First-principles data

Calculations on hcp rhenium with r2SCAN + spin-orbit coupling + Boltzmann transport (remark: the phonons aren't converged; the lattice has imaginary phonons at 295 K in one or more functionals) yield a phonon-limited electron mean free path at 295 K along the a axis, calculated as ρλ divided by the phonon-limited resistivity of 4.95 nm, a c-axis electron mean free path at 295 K, ρλ/ρ_ph of 5.15 nm, a current-weighted electron MFP along a at 295 K of 5.58 nm and an electron mean free path along [001], weighted by contribution to the current, at 295 K of 6.28 nm.